{"compound": "NH2/Rh(211) precovered with hfac at a density of 1.7 nm⁻²", "system": "1.78 nm² cell, hfac: hexafluoroacetylacetonate", "method": "rev-vdW-DF2", "remark": "this method missed its lab check on clean surfaces; the layer has a lower arrangement that the search missed; the search may have missed a lower arrangement of the layer", "formation energy relative to NH3(g) and H2(g) [eV]": -1.08}
{"compound": "2H-WS2", "space_group": "P63/mmc", "system": "N on S's site next to Nb on W's site, 2H polytype, at the measured lattice, charge 0, Cs symmetry, local vibrational mode: the 2nd highest of 5", "method": "r2SCAN", "Δω_harm (¹⁴N → ¹⁵N at the defect N) [1/cm]": -18.5}
{"compound": "hexagonal C1 Mo1", "space_group": "P-6m2, hexagonal", "system": "W impurity, chemical potentials bounded by the elemental phases or spontaneous vacancy formation, competing compounds not considered", "method": "optB86b-vdW on r²SCAN geometries", "remark": "not checked against measurements", "equilibrium interstitial diffusion activation energy Q in the Mo-rich limit, measured from its lowest-energy site [eV]": 12.51, "equilibrium interstitial diffusion activation energy Q in the C-rich limit, measured from its lowest-energy site [eV]": 12.96}
{"compound": "diamond cubic Si", "space_group": "Fd-3m", "system": "Au on Si's site next to S on Si's site, charge +1, spin 1, about C3v symmetry, nucleus: Si with 4 Si at 2.33 to 2.36 Å, 3.81 Å from the atom with the most spin, mean of 3 alike", "method": "HSE06", "remark": "the ground state is unsure; the isotropic part lacks core polarization", "isotropic HFCC of ²⁹Si [MHz]": 3.46, "anisotropic part b of the silicon-29 hyperfine interaction (where A∥ = a + 2b) [MHz]": -0.41}
{"compound": "h-BN", "space_group": "P63/mmc, hexagonal", "system": "B–B complex (B_N–B_N), at the experimental lattice parameters, charge state -2", "method": "r2SCAN", "remark": "such values missed their lab check, which had only other elements", "B 1s core-electron binding energy shift ΔCEBE referenced to defect-free bulk (initial-state model, mean of 2 atoms at a distance of 1.0 Å from the defect centre) [eV]": -5.81, "B 1s binding energy shift relative to defect-free bulk in the initial-state approximation (single atom 1.3 Å from the defect centre) [eV]": -3.31, "B 1s core-electron binding energy shift ΔCEBE referenced to defect-free bulk (initial-state model, mean of 2 atoms at a distance of 2.0 Å from the defect centre) [eV]": -3.71, "B 1s core-electron binding energy shift ΔCEBE referenced to defect-free bulk (initial-state model, mean of 2 atoms at a distance of 2.5 Å from the defect centre) [eV]": -2.70, "B 1s binding energy shift relative to defect-free bulk in the initial-state approximation (single atom 3.2 Å from the defect centre) [eV]": -1.25}
{"compound": "amorphous In-Ga-Zn oxide (In:Ga:Zn = 1:3:6)", "system": "O atom (bonded to 2 Ga and 1 Zn at 1.84 to 2.01 Å), defect-free, quenched sample 5", "method": "HSE06 on r²SCAN geometries", "remark": "such values missed their lab check; a learned potential made the glass", "¹⁷O quadrupolar coupling constant C_Q [MHz]": 5.61}
{"compound": "dissociation of adsorbed HCHO into adsorbed HCO and H on Ru(0001) with 1.9 preadsorbed Cp ligands per nm²", "system": "surface cell area 1.59 nm²", "method": "r²SCAN+rVV10//rev-vdW-DF2", "remark": "the same calculation in rev-vdW-DF2 missed its lab check on clean surfaces' barriers; a reactant or product has no intact minimum; the clean surface's cell may differ in width", "transition-state energy relative to that on the clean surface, both referenced to the gas phase [eV]": 0.02}
{"compound": "monolayer CdCl2 sliding on monolayer ZrSe2 from the antiparallel AbC AcB to the antiparallel AbC BaC configuration", "system": "site order bottom to top, uppercase = anion, coherently strained layers", "method": "r²SCAN+rVV10", "remark": "not checked against measurements", "ΔE_slide out of the AbC AcB stacking configuration [meV per unit cell]": 17.77, "Eb per area for sliding from AbC AcB stacking order [meV/Å^2]": 1.422, "ΔE_slide out of the AbC BaC stacking configuration [meV per unit cell]": 8.74, "peak interlayer shear stress out of AbC AcB stacking [MPa]": 301}
{"compound": "bare Pt(111)", "system": "surface Pt atom (bonded to 9 Pt, and to Mo of the adsorbate; 0.2 Å above the adsorbate-free surface's top heavy atom) beside the adsorbed product of the step MoF6 → MoF5* + F*, coverage 0.94 per nm²", "method": "r²SCAN ΔSCF on r²SCAN+rVV10 geometries", "remark": "its lab check passed, but had no case like this; the program warned about the relaxation's electronic state; the product may have lower forms", "Pt 4f7/2 core-level binding energy (CLBE, Fermi-level reference, aligned to one measured peak) [eV]": 71.70, "Pt 4f7/2 core-level shift with respect to the substrate line [eV]": 0.64, "Pt 4f7/2 XPS shift due to initial-state effects, measured from the substrate's own peak [eV]": 0.16, "core-hole screening contribution to the Pt 4f7/2 BE shift relative to the substrate signal [eV]": 0.48}
{"compound": "β-Si3N4(0001) terminated with 6.0 OH nm⁻² and 6.0 NH nm⁻²", "system": "ordered monolayer of the silanetriol C7H10O3Si (O-H* + R-Si(OH)3 → O-Si(OH)2R* + H2O, R = benzyl), molecules packed at 2 per nm², 1 to a cell", "method": "rev-vdW-DF2", "remark": "this kind of calculation missed its lab check; such changes were mostly too negative; the silanes aren't cross-linked", "ΔΦ (vacuum level shift, no band bending) [eV]": -0.80}
{"compound": "monoclinic HfO2", "space_group": "P21/c", "system": "Lu on Hf's site next to a vacancy of O, on the O site with 3 Hf neighbours at a mean 2.08 Å, net spin 0 μB at charge +1 and 1 μB at charge 0, in a metastable form at charge 0", "method": "DD-r²SCAN", "remark": "such barriers missed their lab check, and real ones can be far lower", "Marcus-theory energy barrier to electron capture, initial charge +1 [eV]": 0.13}
{"compound": "monoclinic ZrO2", "system": "La on the Zr site (La_Zr), total spin moment of 1 μB in the 0 charge state and 0 μB in the -1 charge state", "method": "r2SCAN", "remark": "the same atoms are lower as another defect; from an extrapolated curve; such values missed their lab check", "Franck–Condon shift dFC in charge state 0, from the geometry of charge state -1 [eV]": 0.73, "Huang–Rhys factor on the q = 0 potential energy surface, starting from the q = -1 structure": 20}
{"compound": "amorphous Ga-Zn oxide (Ga:Zn = 5:1)", "system": "O atom (bonded to 3 Ga; 2.94 Å from the defect) at an O vacancy (charge 0; the missing O was bonded to 2 Ga and 1 Zn; nearest metals Ga at 1.4 Å, Ga at 1.6 Å, Zn at 2.3 Å, Ga at 2.8 Å and Ga at 3.2 Å)", "method": "r2SCAN", "remark": "such values missed their lab check; a learned potential made the glass", "¹⁷O quadrupolar coupling constant C_Q [MHz]": 5.88, "quadrupolar asymmetry parameter ηQ": 0.31}
{"compound": "α-GeTe", "space_group": "R3m", "system": "O on Te's site", "method": "DD-RSH-CAM", "closest oxygen–germanium distance, charge state -3 [Å]": 1.88, "oxygen displacement from the lattice site in the -3 charge state [Å]": 1.15}
{"compound": "CuAu-ordered Ga0.5Al0.5As", "space_group": "P-4m2, tetragonal", "system": "Nb on the Ga site (Nb_Ga), ordered phase of the alloy", "method": "DD-RSH-CAM", "remark": "less sure for a partly filled d or f shell; a charge may not be stable", "(2+/+) level relative to the valence band maximum [eV]": 0.02, "(2+/+) level's depth below the conduction band minimum [eV]": 1.99}
{"compound": "amorphous Al2O3 capped with amorphous ZrO2", "system": "O vacancy (charge +2; 1.1 Å into the amorphous Al2O3 from the interface; nearest its centre are O at 1.5 Å, Al at 1.7 Å and Al at 2.2 Å) in a stack", "method": "PBEsol on HSE06 geometries", "remark": "atoms' shifts narrowly missed their lab check; one small model of the interface", "defect-induced initial-state O 1s CLS of a single atom at 3.4 Å from the centre of the defect [eV]": 0.18, "defect-induced initial-state Al 2p binding-energy shift for one atom 3.5 Å from the defect center (lower-valued of 2 site types at that distance) [eV]": 0.09, "initial-state Al 2p BE shift due to the defect for the atom with the higher of 2 distinct values 3.5 Å from its center [eV]": 0.29, "defect-induced initial-state O 1s CLS of a single atom at 3.5 Å from the centre of the defect [eV]": 0.29, "defect-induced initial-state O 1s CLS of a single atom at 3.6 Å from the centre of the defect [eV]": 0.56}
{"compound": "dissociation of adsorbed Si2Cl6 into adsorbed SiCl2SiCl3 and Cl on Co/Si-terminated CoSi(100) with 20.5 preadsorbed Co atoms per nm²", "system": "surface cell area 1.17 nm²", "method": "RPBE//rev-vdW-DF2", "remark": "it binds differently on the clean surface; further bonds break past the saddle", "transition-state energy relative to that on the clean surface, both referenced to the gas phase [eV]": 0.99}
{"compound": "MoP", "space_group": "P-6m2", "system": "Be migration by the vacancy mechanism, on Mo's site, paired with a vacancy of Mo", "method": "r2SCAN", "remark": "this method missed its lab check; a structure wasn't relaxed in its final electronic state; an upper bound", "diffusion activation energy at constant vacancy concentration [eV]": 3.66}
{"compound": "amorphous gallium-zinc oxide (2:1 Ga:Zn)", "system": "Ga atom (bonded to 4 O; 3.73 Å from the defect) at an O vacancy (charge 0; the missing O was bonded to 2 Ga and 1 Zn; nearest metals Ga at 1.4 Å, Ga at 1.6 Å, Zn at 2.4 Å, Ga at 3.1 Å and Ga at 3.3 Å)", "method": "HSE06 on r²SCAN geometries", "remark": "such values missed their lab check; a learned potential made the glass", "⁷¹Ga QCC (C_Q) [MHz]": 22.9}
{"compound": "Ge(111) with a full monolayer of atomic H in atop positions", "system": "ordered monolayer of the alkene C12H7F17 (Ge-H* + R-CH=CH2 → Ge-CH2CH2R*, R = 1H,1H,2H,2H-perfluorodecyl), molecules packed at 3.61 per nm², 2 to a cell", "method": "rev-vdW-DF2", "remark": "this kind of calculation missed its lab check", "d_SAM (top uncoated-surface atom to top adsorbate atom, excl. H) [Å]": 14.8}
{"compound": "gaseous InMe2(SiCl3)", "system": "name: dimethyl(trichlorosilyl)indium", "method": "G0W0@ωB97X-D3(BJ)//ωB97X-D3(BJ)", "remark": "not checked against measurements", "ionisation energy of occupied level 2, counted from the highest, degenerate levels grouped [eV]": 9.9, "ionisation energy of occupied level 3, counted from the highest, degenerate levels grouped [eV]": 11.4, "ionisation energy of occupied level 4, counted from the highest, degenerate levels grouped [eV]": 11.8, "ionisation energy of occupied level 5, counted from the highest, degenerate levels grouped [eV]": 12.5, "ionisation energy of occupied level 6, counted from the highest, degenerate levels grouped [eV]": 14.1, "ionisation energy of occupied level 7, counted from the highest, degenerate levels grouped [eV]": 14.2}
{"compound": "gas-phase dissociation of the weakly bound complex TiF4(CO)⁻ into TiF3(CO) and F⁻", "method": "ωB97M-V//ωB97X-D3(BJ)", "remark": "not checked against measurements", "ΔE of dissociation at 0 K [eV]": 3.83}
{"compound": "product complex of the gas-phase protolysis Ru(C2H5)Cp(CO)2 + CH3SH → Ru(C2H5)(CH3S)(CO)2 + CpH", "system": "in the singlet electronic state", "method": "ωB97M-V//ωB97X-D3(BJ)", "remark": "not checked against measurements", "H_rel (298 K, separated reactants as zero) [kJ mol⁻¹]": 66.9}
{"compound": "amorphous In-Zn oxide (In:Zn = 2:1)", "system": "Zn atom (bonded to 4 O; 3.70 Å from the defect) at interstitial H (charge -1; as H on metal; nearest metals Zn at 1.7 Å, In at 1.9 Å, In at 2.7 Å, In at 3.1 Å and In at 3.2 Å)", "method": "r2SCAN", "remark": "such values missed their lab check; a learned potential made the glass; usually not the lowest form at this charge", "⁶⁷Zn quadrupolar coupling constant C_Q [MHz]": -11.4, "quadrupolar asymmetry parameter ηQ": 0.77}
{"compound": "bond scission in Si3H8* to give SiH3SiH2* and SiH3* on Si-terminated Mo3Si(110) with a pre-existing F adlayer of 14.8 atoms per nm²", "system": "surface cell area 1.35 nm²", "method": "optB88-vdW//rev-vdW-DF2", "remark": "the same calculation in rev-vdW-DF2 missed its lab check on clean surfaces' barriers; the surface itself rearranges; the layer rearranges into a higher form than its reference, and a lower one may exist; the layer rearranges into a lower form than its reference; the layer has a lower arrangement that the search missed; counts from the reactant's rearranged layer; the top may be too high, as its layer is in a higher form than the reactant's; may include a further rebuilding of the surface; the barrier may be too low, as DFT didn't follow the whole path; an earlier saddle may be higher", "reverse activation energy relative to the separately adsorbed products [eV]": 3.10}
{"compound": "tetragonal (P42/nmc) Hf0.5Zr0.5O2 with Ga on 9.38% of the cation sites and P on 9.38% of the cation sites", "system": "stress-free, one quasi-random Hf13Zr13Ga3P3O64 cell", "method": "r2SCAN", "remark": "not checked against measurements; the tetragonal cell is distorted, and is tetragonal only on average", "mean optical dielectric constant": 4.61}
{"compound": "pristine NiAl(110)", "system": "ordered monolayer of the phosphonic acid C10H6F17O3P (R-PO(OH)2 → RPO3* + H2, R = 1H,1H,2H,2H-perfluorodecyl)", "method": "r²SCAN+rVV10 on rev-vdW-DF2 geometries", "remark": "this kind of calculation missed its lab check", "packing density with the lowest energy per molecule among 2.47, 2.89 and 3.46 [molecules/nm²]": 3.46}
{"compound": "abstraction reaction SiH3N(CH3)2 + Br → SiH3N(CH2)(CH3) + HBr in the gas phase", "method": "CCSD(T)//ωB97X-D3(BJ)", "ΔH of reaction at 298 K [kJ mol⁻¹]": 18.2}
{"compound": "amorphous gallium-zinc oxide (1:5 Ga:Zn)", "system": "O atom (bonded to 4 Zn; 3.60 Å from the defect) at interstitial H (charge -1; as a hydroxyl; nearest metals Zn at 2.5 Å, Zn at 2.5 Å, Zn at 2.6 Å, Zn at 2.6 Å and Zn at 2.9 Å)", "method": "r2SCAN", "remark": "not checked against measurements; a learned potential made the glass; it may ionize in a larger cell; metals trap two of the electrons, and in HSE06 such forms are almost never as stable as charge +1; includes a lasting rearrangement of the glass; without the cell's charged background, about 0.2 eV higher per unit of positive charge; with the core hole its sign may differ", "initial-state oxygen 1s core-electron binding energy minus its mean value in the film without defects [eV]": -0.05, "ΔEB(O 1s, initial state) with respect to the same site in the defect-free cell [eV]": -0.19}
{"compound": "clean TiN(100) surface", "system": "C atom (in C4H12NSi; bonded to N and 3 C) of the adsorbed product of the step SiH2(NHtBu)2 → SiH2(NHtBu)* + NHtBu*, surface concentration Γ = 0.86 nm⁻²", "method": "r²SCAN on r²SCAN+rVV10 geometries", "remark": "the program warned about the relaxation's electronic state; the product may have lower forms", "initial-state Bader charge of C (no core hole) [e]": 0.43}
{"compound": "Al(001) top electrode / P4mm PbTiO3(001) / SrO-terminated SrRuO3(001) bottom electrode stack under short-circuit conditions", "system": "17 cation planes thick, ending in TiO2, cubic perovskite SrRuO3 and fcc Al strained to fit the film, abrupt single-domain model, polarized away from the top interface, reached by spontaneous reversal from the opposite polarity, planes counted from the interface that the polarization points away from", "method": "r²SCAN+rVV10", "remark": "not checked against measurements; an electrode reconstructed", "layer-resolved density of states at EF for cation layer 13 [per eV per cation]": 0.37, "layer-resolved density of states at EF for cation layer 14 [per eV per cation]": 0.0052, "layer-resolved density of states at EF for cation layer 15 [per eV per cation]": 0.54, "layer-resolved density of states at EF for cation layer 16 [per eV per cation]": 0.0066, "layer-resolved density of states at EF for cation layer 17 [per eV per cation]": 0.47}
{"compound": "rhombohedral LaAlO3", "space_group": "R-3c, rhombohedral", "system": "O-vacancy-assisted migration of O-site S, path: the lowest for long-range travel, charge +2", "method": "PBEsol", "remark": "an unconfirmed saddle; not checked against measurements", "barrier height for migration [eV]": 1.23}